## clean stepped Si(001)-2×1 with rebonded SB steps, reaction SiHCl3(g) → SiCl3* + H* (dissociative adsorption) at two neighbouring rebonded atoms at a step's foot (bare Si and bare Si), 4.73 nm² cell
rev-vdW-DF2//r2SCAN+rVV10 results
remark: not checked against measurements; the steps were kept buckled, though a level form with spins is lower in some methods
ΔE_ads before reaction (negative if bound): -0.47 eV

## HfZrO4 (Pc), vacancy of Zr, net spin 1 μB at charge -1 and 0 μB at charge -2
DD-r2SCAN results
remark: such values missed their lab check
vertical emission energy for radiative capture of an electron by the defect in charge state -1: 2.50 eV
vertical optical ionization energy, electron to the conduction band, initial charge state -2: 5.67 eV

## initially bare Mo(110), after adsorbing 21.5 H per nm², removal of one surface atom as Mo(g), 0.84 nm² cell
rev-vdW-DF2//r2SCAN+rVV10 results
remark: not checked against measurements; an upper bound
removal energy at the easiest site found, with any ligands taken from the surface: 6.96 eV

## amorphous In-Ga-Zn-O (In:Ga:Zn = 1:3:6), Ga atom (bonded to 4 O; 3.75 Å from the defect) at an O vacancy (charge +2; the missing O was bonded to 2 In, 1 Ga and 1 Zn; nearest metals In at 2.0 Å, Zn at 2.2 Å, Ga at 2.3 Å, In at 2.7 Å and Zn at 3.3 Å)
r2SCAN results
remark: not checked against measurements; a learned potential made the glass; includes a lasting rearrangement of the glass; without the cell's charged background, about 0.2 eV higher per unit of positive charge; with the core hole its sign may differ
initial-state Ga 1s core-level binding energy shift relative to the Ga average in the defect-free film: -0.09 eV
Ga 1s binding energy shift in the initial-state approximation, relative to the same atom without the defect: 0.34 eV